DFT results

transition-state theory on HSE06-D3(BJ)//r2SCAN+rVV10 predicts that pyridine adsorbed on amorphous MoO3 with 4.1 OH per nm² (a model of molybdenum's native oxide) (1.46 nm² cell) (remark: not checked against measurements; one patch of a glass that a learned potential made) has an Arrhenius activation energy of molecular desorption at 250 °C of 0.82 eV, a log10 of the first-order rate constant for molecular desorption in s⁻¹ at 150 °C of 7.7, a log10 of the first-order rate constant for molecular desorption in s⁻¹ at 250 °C of 9.6, a log10 of the first-order rate constant for molecular desorption in s⁻¹ at 350 °C of 10.8 and a log10 of the first-order rate constant for molecular desorption in s⁻¹ at 450 °C of 11.7.
transition-state theory on r2SCAN+rVV10 gives HfCl4 adsorbed on a full inhibitor layer of 3-hexyne (bound by hexyne + H* → C6H11*; 2.7 per nm²), less one molecule per cell, on a-TiO2 (4.1 OH/nm²) (1.46 nm² cell) (remark: not checked against measurements; one patch of a glass that a learned potential made; with estimated vibrations) an Arrhenius activation energy of molecular desorption at 250 °C of 2.26 eV, a log10 of the desorption prefactor of the molecularly adsorbed species in s⁻¹ at 250 °C of 16.8, a log10 of the first-order rate constant for molecular desorption in s⁻¹ at 150 °C of -10.1, a log10 of the first-order rate constant for molecular desorption in s⁻¹ at 250 °C of -4.9 and a log10 of the first-order rate constant for molecular desorption in s⁻¹ at 350 °C of -1.4.
transition-state theory on ωB97M-V//r2SCAN+rVV10 gives 1,2-ethanedithiol adsorbed on methylated amorphous SiO2 (a model of SiOCH), with 2.8 Si-CH3 and 1.4 OH per nm² (1.45 nm² cell) (remark: not checked against measurements; one patch of a glass that a learned potential made; the slab may have a lower form) an Arrhenius activation energy of molecular desorption at 250 °C of 0.70 eV, a log10 of the first-order rate constant for molecular desorption in s⁻¹ at 150 °C of 8.0, a log10 of the first-order rate constant for molecular desorption in s⁻¹ at 250 °C of 9.6, a log10 of the first-order rate constant for molecular desorption in s⁻¹ at 350 °C of 10.7 and a log10 of the first-order rate constant for molecular desorption in s⁻¹ at 450 °C of 11.4.
transition-state theory on r2SCAN+rVV10 gives MoOF4 adsorbed on a full inhibitor layer of bis(dimethylamino)dimethylsilane (bound by SiMe2(NMe2)2 + H* → SiC4H12N* + C2H7N; 1.8 per nm²) on a-Al2O3 (7.2 OH/nm²) (1.11 nm² cell) (remark: not checked against measurements; one patch of a glass that a learned potential made; the slab has a lower form; with estimated vibrations) an Arrhenius activation energy of molecular desorption at 400 °C of 1.38 eV, a log10 of the desorption prefactor of the molecularly adsorbed species in s⁻¹ at 400 °C of 17.6, a log10 of the first-order rate constant for molecular desorption in s⁻¹ at 250 °C of 4.3, a log10 of the first-order rate constant for molecular desorption in s⁻¹ at 400 °C of 7.3 and a log10 of the first-order rate constant for molecular desorption in s⁻¹ at 550 °C of 9.1.
transition-state theory on r2SCAN+rVV10 gives tricarbonyl(trimethylenemethane)ruthenium adsorbed on model native oxide of Cu: Cu2O(100), bridging OH coverage 5.6 per nm² (1.43 nm² cell) (remark: not checked against measurements) an Arrhenius activation energy of molecular desorption at 250 °C of 0.61 eV, a log10 of the desorption prefactor of the molecularly adsorbed species in s⁻¹ at 250 °C of 16.9, a log10 of the first-order rate constant for molecular desorption in s⁻¹ at 150 °C of 9.7, a log10 of the first-order rate constant for molecular desorption in s⁻¹ at 250 °C of 11.1, a log10 of the first-order rate constant for molecular desorption in s⁻¹ at 350 °C of 12.0 and a log10 of the first-order rate constant for molecular desorption in s⁻¹ at 450 °C of 12.7.
transition-state theory on rev-vdW-DF2//r2SCAN+rVV10 predicts that MoCl5 adsorbed on a full inhibitor layer of aniline (bound by aniline → aniline*; 1.8 per nm²) on Pt(111) (clean surface) (1.67 nm² cell) (remark: not checked against measurements; with estimated vibrations) has an Arrhenius activation energy of molecular desorption at 400 °C of 1.92 eV, a log10 of the first-order rate constant for molecular desorption in s⁻¹ at 250 °C of -0.3, a log10 of the first-order rate constant for molecular desorption in s⁻¹ at 400 °C of 3.8 and a log10 of the first-order rate constant for molecular desorption in s⁻¹ at 550 °C of 6.4.
transition-state theory on rev-vdW-DF2//r2SCAN+rVV10 predicts that tetrakis(dimethylamido)hafnium adsorbed on a full inhibitor layer of (dimethylamino)trimethylsilane (bound by SiMe3(NMe2) → SiC3H9* + C2H6N*; 1.3 per nm²), less one molecule per cell, on bare C54 TiSi2(001) surface (1.57 nm² cell) (remark: not checked against measurements; the inhibitors move aside, over an unknown barrier; the slab has a lower form; with estimated vibrations) has an Arrhenius activation energy of molecular desorption at 250 °C of 2.60 eV, a log10 of the first-order rate constant for molecular desorption in s⁻¹ at 150 °C of -6.9, a log10 of the first-order rate constant for molecular desorption in s⁻¹ at 250 °C of -0.9 and a log10 of the first-order rate constant for molecular desorption in s⁻¹ at 350 °C of 3.1.
transition-state theory on r2SCAN+rVV10 gives acetone adsorbed on Cu(111) (clean surface) (0.88 nm² cell) an Arrhenius activation energy of molecular desorption at 250 °C of 0.52 eV, a log10 of the desorption prefactor of the molecularly adsorbed species in s⁻¹ at 250 °C of 15.7, a log10 of the first-order rate constant for molecular desorption in s⁻¹ at 150 °C of 9.4, a log10 of the first-order rate constant for molecular desorption in s⁻¹ at 250 °C of 10.6, a log10 of the first-order rate constant for molecular desorption in s⁻¹ at 350 °C of 11.4 and a log10 of the first-order rate constant for molecular desorption in s⁻¹ at 450 °C of 12.0.
transition-state theory on optB88-vdW//r2SCAN+rVV10 gives dichlorobis(cyclopentadienyl)hafnium adsorbed on a full inhibitor layer of butanethiol (bound by BuSH + OH* → C4H9S* + H2O; 3.3 per nm²) on a-HfO2 (6.7 OH/nm²) (1.19 nm² cell) (remark: not checked against measurements; one patch of a glass that a learned potential made; with estimated vibrations) an Arrhenius activation energy of molecular desorption at 250 °C of 0.91 eV, a log10 of the first-order rate constant for molecular desorption in s⁻¹ at 150 °C of 6.7, a log10 of the first-order rate constant for molecular desorption in s⁻¹ at 250 °C of 8.8 and a log10 of the first-order rate constant for molecular desorption in s⁻¹ at 350 °C of 10.2.
transition-state theory on r2SCAN+rVV10 gives (cyclopentadienyl)trimethoxohafnium adsorbed on a full inhibitor layer of aniline (bound by aniline → C6H6N* + ½ H2; 2.0 per nm²) on W(110) (clean surface) (1.48 nm² cell) (remark: not checked against measurements; with estimated vibrations) an Arrhenius activation energy of molecular desorption at 250 °C of 1.01 eV, a log10 of the desorption prefactor of the molecularly adsorbed species in s⁻¹ at 250 °C of 18.3, a log10 of the first-order rate constant for molecular desorption in s⁻¹ at 150 °C of 6.3, a log10 of the first-order rate constant for molecular desorption in s⁻¹ at 250 °C of 8.6 and a log10 of the first-order rate constant for molecular desorption in s⁻¹ at 350 °C of 10.1.
transition-state theory on r2SCAN+rVV10 gives bis(ethylcyclopentadienyl)ruthenium adsorbed on a full inhibitor layer of benzaldehyde (bound by benzaldehyde → C7H5O* + ½ H2; 2.5 per nm²) on bare Ru(0001) (1.57 nm² cell) (remark: not checked against measurements; with estimated vibrations) an Arrhenius activation energy of molecular desorption at 250 °C of 0.92 eV, a log10 of the desorption prefactor of the molecularly adsorbed species in s⁻¹ at 250 °C of 18.2, a log10 of the first-order rate constant for molecular desorption in s⁻¹ at 150 °C of 7.3, a log10 of the first-order rate constant for molecular desorption in s⁻¹ at 250 °C of 9.4 and a log10 of the first-order rate constant for molecular desorption in s⁻¹ at 350 °C of 10.8.
transition-state theory on optB88-vdW//r2SCAN+rVV10 gives 1,2-ethanedithiol adsorbed on amorphous Si3N4 with 4.3 NH2 and 4.3 NH per nm² (1.16 nm² cell) (remark: not checked against measurements; one patch of a glass that a learned potential made; the slab has a lower form) an Arrhenius activation energy of molecular desorption at 250 °C of 0.77 eV, a log10 of the first-order rate constant for molecular desorption in s⁻¹ at 150 °C of 7.2, a log10 of the first-order rate constant for molecular desorption in s⁻¹ at 250 °C of 9.0, a log10 of the first-order rate constant for molecular desorption in s⁻¹ at 350 °C of 10.2 and a log10 of the first-order rate constant for molecular desorption in s⁻¹ at 450 °C of 11.0.
transition-state theory on r2SCAN+rVV10 gives tricarbonyl(trimethylenemethane)ruthenium adsorbed on a full inhibitor layer of aniline (bound by aniline → C6H6N* + ½ H2; 2.6 per nm²), less one molecule per cell, on Mo(110) (clean surface) (1.54 nm² cell) (remark: not checked against measurements; the adsorbed molecule has taken so much charge that it has all but reacted; with estimated vibrations) an Arrhenius activation energy of molecular desorption at 250 °C of 5.48 eV, a log10 of the desorption prefactor of the molecularly adsorbed species in s⁻¹ at 250 °C of 19.8, a log10 of the first-order rate constant for molecular desorption in s⁻¹ at 150 °C of -45.5, a log10 of the first-order rate constant for molecular desorption in s⁻¹ at 250 °C of -33.0 and a log10 of the first-order rate constant for molecular desorption in s⁻¹ at 350 °C of -24.5.
transition-state theory on r2SCAN+rVV10 gives (dimethylamino)trimethylsilane adsorbed on TiN(111) capped with a complete F layer in place of the next N layer (0.93 nm² cell) (remark: not checked against measurements) an Arrhenius activation energy of molecular desorption at 250 °C of 0.40 eV, a log10 of the desorption prefactor of the molecularly adsorbed species in s⁻¹ at 250 °C of 16.7, a log10 of the first-order rate constant for molecular desorption in s⁻¹ at 150 °C of 11.9 and a log10 of the first-order rate constant for molecular desorption in s⁻¹ at 250 °C of 12.9.
transition-state theory on rev-vdW-DF2//r2SCAN+rVV10 gives bis(acetylacetonato)dioxomolybdenum adsorbed on amorphous WO3 with 4.1 OH per nm² (a model of tungsten's native oxide) (1.46 nm² cell) (remark: not checked against measurements; one patch of a glass that a learned potential made) an Arrhenius activation energy of molecular desorption at 250 °C of 1.23 eV, a log10 of the first-order rate constant for molecular desorption in s⁻¹ at 150 °C of 5.0, a log10 of the first-order rate constant for molecular desorption in s⁻¹ at 250 °C of 7.8, a log10 of the first-order rate constant for molecular desorption in s⁻¹ at 350 °C of 9.7 and a log10 of the first-order rate constant for molecular desorption in s⁻¹ at 450 °C of 11.0.
transition-state theory on r2SCAN+rVV10 predicts that HfCl4 adsorbed on a full inhibitor layer of trimethoxy(propyl)silane (bound by Si(nPr)(OMe)3 + H* → SiC5H13O2* + CH4O; 1.6 per nm²), less one molecule per cell, on amorphous Ta2O5 with 4.7 OH per nm² (1.27 nm² cell) (remark: not checked against measurements; one patch of a glass that a learned potential made; the slab has a lower form; with estimated vibrations) has an Arrhenius activation energy of molecular desorption at 250 °C of 1.83 eV, a log10 of the desorption prefactor of the molecularly adsorbed species in s⁻¹ at 250 °C of 18.7, a log10 of the first-order rate constant for molecular desorption in s⁻¹ at 150 °C of -3.1, a log10 of the first-order rate constant for molecular desorption in s⁻¹ at 250 °C of 1.1 and a log10 of the first-order rate constant for molecular desorption in s⁻¹ at 350 °C of 3.9.
transition-state theory on r2SCAN+rVV10 gives Si2H6 adsorbed on amorphous Si2N2O with 1.7 NH2, 3.4 OH and 3.4 NH per nm² (1.18 nm² cell) (remark: not checked against measurements; one patch of a glass that a learned potential made; the slab has a lower form) an Arrhenius activation energy of molecular desorption at 250 °C of 0.35 eV, a log10 of the desorption prefactor of the molecularly adsorbed species in s⁻¹ at 250 °C of 15.7, a log10 of the first-order rate constant for molecular desorption in s⁻¹ at 150 °C of 11.4, a log10 of the first-order rate constant for molecular desorption in s⁻¹ at 250 °C of 12.2, a log10 of the first-order rate constant for molecular desorption in s⁻¹ at 350 °C of 12.8 and a log10 of the first-order rate constant for molecular desorption in s⁻¹ at 450 °C of 13.1.